MgCdZn₂S₄ [P3m1], -1% uniaxial strain along [0001] / PET-OMAD-S (machine-learned potential) / mean atomic volume: 21.3 Å³/atom
InAlO₃ [R3c], +1% biaxial strain in the (0001) plane / SevenNet-l3i5 (machine-learned potential) / mean atomic volume: 10.7 Å³/atom
IrPtNiAl₃ [P4mm] / GGA-PBEsol / unit cell dimension a: 2.935 Å / lattice constant c: 9.196 Å / mass density: 11.04 g/cc / avg. NN distance rNN: 2.552 Å
L12 FeCu₃ [Pm-3m] / GGA-PBE (remark: not the ground state) / incompressibility: 138 GPa
Y₂ScGaAlN₅ [Cm], +1.5% uniaxial strain along [100] / GGA-PBEsol / maximum distance from Ga to its first-shell neighbors: 2.218 Å / mean transverse strain ε_trans: -0.350 %
AlBN₂ [P3m1], -1% uniaxial strain along [11-20] / RPBE / calculated min. direct gap: 5.089 eV
Sr₂HfRuO₆ [C2/m], +3% biaxial strain in the (001) plane / r²SCAN / net magnetic moment μ: 0.20 μB per atom
SrAl2SnO6 [Imm2] / GGA-PBE / CBM effective mass: 0.29 mₑ
YBO₃ [Pm-3m] / TPSS / CBM effective mass: 0.48 mₑ
FeO [P4₂/mmc] / GGA-PBEsol (remark: not the ground state; doubtful: it includes the strain energy of another functional's geometry) / E − E_rocksalt: -69.10 meV atom⁻¹
Ni₅Ge₃ [C2/c], at 10 GPa / PW91 / electronic density of states near the Fermi level (within about 0.4 eV): 0.539 states/eV per atom
Ge3Si5 [Cm], at 2 GPa / HSE06@PBE / calculated min. direct gap: 1.055 eV